Simulation summary

InGaS2Se (space group Cmc21), -2.25% uniaxial strain along [010] / HSE06+D3(BJ) / volume 22 Å3/atom
Zn2SnGeAs4 (space group I-4) / r²SCAN (remark: without LO-TO splitting) / highest Γ-point phonon frequency 257 cm⁻¹
CsGaAsH (space group P3m1, trigonal) / PET-OMAD-S (machine-learned potential) / Hill shear modulus 18.92 GPa / Young's modulus (Voigt–Reuss–Hill average) 47.42 GPa / C11 69.62 GPa / C12 20.34 GPa / C13 18.38 GPa / C33 42.81 GPa
Ag2InGaTe4 (space group I-42m) / r2SCAN+D3(BJ)-ATM (remark: doubtful: the gap is so narrow that the bands may be inverted) / hole effective mass (harmonic mean over directions) 0.096 m_e
TiO2(B) (space group C2/m), +0.5% uniaxial strain along [001] / HSE06+BSE / binding energy E_b of the lowest-energy direct exciton 0.532 eV / energy of the lowest optically active exciton 4.033 eV / 589 nm refractive index with excitonic contributions included 2.453 [lab value: unstrained TiO2 (phase not stated): refractive index = 2.584 (single crystal); unstrained TiO2 (rutile, P42/mnm): exciton binding energy = 4 meV]
Cu4Hg2SiGeS8 (space group Pm, monoclinic), [100] axis strained uniaxially by +0.5% / r²SCAN / E_strain 0.183 meV/atom / stress along the uniaxial loading direction (positive for tension) 0.603 GPa
Fe6Co4NiPd (space group C2/m, monoclinic) / PET-OMat-S (machine-learned potential) / min. optical phonon freq. at Γ (imag. as negative) -86.46 cm⁻¹
In5P4As (space group I-4m2) / PET-OMAD-S+D3(BJ) (machine-learned potential) / volume 25 Å3/atom
Au3Pd2In (space group P-6m2, hexagonal), in the unit cell of Au3Ag2In / DFT-LDA / average DOS within approximately ±0.2 eV of the Fermi level 0.450 states/eV per atom
Ca2AgInS4 (space group Cm, monoclinic) / GGA-PBEsol / volume 26 Å3/atom
AlCdInO4 (space group R3m, rhombohedral) / MACE-MPA-0 (machine-learned potential) / Hill shear modulus 42.13 GPa / Young's modulus (Voigt–Reuss–Hill average) 115.1 GPa / C11 198.5 GPa / C12 103.5 GPa / C13 107.8 GPa / C33 273.0 GPa
Fr6H2BrCl3 (space group Cm) / HSE / volume 44 Å3/atom